Computed values

## MoPd2Rh (R3m)
r2SCAN meta-GGA results
4d orbital population per Mo atom (occupied states): 5.1
occupied Mo 4d band centre relative to E_F: -2.95 eV
4d orbital population per Rh atom (occupied states): 8.1
occupied Rh 4d band centre relative to E_F: -2.95 eV
4d orbital population per Pd atom (occupied states): 9.3
occupied Pd 4d band centre relative to E_F: -2.88 eV

## BaCl8HgSn2 (P-1)
r²SCAN+rVV10 results
5p orbital population per Ba atom (occupied states): 6.0
centre of gravity of the occupied Ba 5p states with respect to the top of the valence band: -11.69 eV
5d orbital population per Hg atom (occupied states): 9.9
centre of gravity of the occupied Hg 5d states with respect to the top of the valence band: -6.06 eV
5s orbital population per Sn atom (occupied states): 1.9
centre of gravity of the occupied Sn 5s states with respect to the top of the valence band: -4.05 eV

## BiHf (Pmmn)
r²SCAN+rVV10 results
5d orbital population per Hf atom (occupied states): 3.0
occupied Hf 5d band centre relative to E_F: -1.77 eV
6s orbital population per Bi atom (occupied states): 1.8
occupied Bi 6s band centre relative to E_F: -10.83 eV
6p orbital population per Bi atom (occupied states): 3.4
occupied Bi 6p band centre relative to E_F: -2.65 eV

## Hf2Pd2Sn (P4/mbm)
r2SCAN meta-GGA results
5p orbital population per Sn atom (occupied states): 2.9
occupied Sn 5p band centre relative to E_F: -3.48 eV

## HfP3Y2 (I4/mmm)
r2SCAN meta-GGA results
4d orbital population per Y atom (occupied states): 2.1
5d orbital population per Hf atom (occupied states): 2.8
3p orbital population per P atom (occupied states): 3.9
occupied P 3p band centre relative to E_F: -3.36 eV

## BaF6KV (P3m1)
r²SCAN+U results
3p orbital population per K atom (occupied states): 6.0
centre of gravity of the occupied K 3p states with respect to the top of the valence band: -12.61 eV
5p orbital population per Ba atom (occupied states): 5.9
centre of gravity of the occupied Ba 5p states with respect to the top of the valence band: -11.75 eV
3d orbital population per V atom (occupied states): 2.9
centre of gravity of the occupied V 3d states with respect to the top of the valence band: -2.43 eV

## C12H24Cl4CuN6O8S2 (P-1)
r²SCAN+rVV10 results
2p orbital population per C atom (occupied states): 2.6
centre of gravity of the occupied C 2p states with respect to the top of the valence band: -5.48 eV
2p orbital population per O atom (occupied states): 4.9
centre of gravity of the occupied O 2p states with respect to the top of the valence band: -4.48 eV
3p orbital population per S atom (occupied states): 1.3
centre of gravity of the occupied S 3p states with respect to the top of the valence band: -7.53 eV

## LaNiPdSn2 (P4/nmm)
r2SCAN meta-GGA results
5d orbital population per La atom (occupied states): 2.2
occupied La 5d band centre relative to E_F: -2.29 eV
4f orbital population per La atom (occupied states): 0.2
occupied La 4f band centre relative to E_F: -1.70 eV
3d orbital population per Ni atom (occupied states): 8.9
occupied Ni 3d band centre relative to E_F: -1.86 eV

## Cs2RbCoF6 (Immm)
r²SCAN+U results
2p orbital population per F atom (occupied states): 5.8
centre of gravity of the occupied F 2p states with respect to the top of the valence band: -1.77 eV

## B4CrMo3 (Imm2)
r2SCAN meta-GGA results
4d orbital population per Mo atom (occupied states): 5.1
occupied Mo 4d band centre relative to E_F: -3.76 eV
3d orbital population per Cr atom (occupied states): 5.0
occupied Cr 3d band centre relative to E_F: -2.57 eV
2p orbital population per B atom (occupied states): 2.5
occupied B 2p band centre relative to E_F: -5.27 eV

## FeLi2O8W2 (P-1)
r²SCAN+U results
3d orbital population per Fe atom (occupied states): 6.1
centre of gravity of the occupied Fe 3d states with respect to the top of the valence band: -3.26 eV
5d orbital population per W atom (occupied states): 3.0
centre of gravity of the occupied W 5d states with respect to the top of the valence band: -5.82 eV
2p orbital population per O atom (occupied states): 4.9
centre of gravity of the occupied O 2p states with respect to the top of the valence band: -4.21 eV

## Pd12TaY3 (P4/mmm)
r2SCAN meta-GGA results
4d orbital population per Y atom (occupied states): 2.0
occupied Y 4d band centre relative to E_F: -2.88 eV
5d orbital population per Ta atom (occupied states): 3.6
occupied Ta 5d band centre relative to E_F: -3.55 eV
4d orbital population per Pd atom (occupied states): 9.3
occupied Pd 4d band centre relative to E_F: -2.97 eV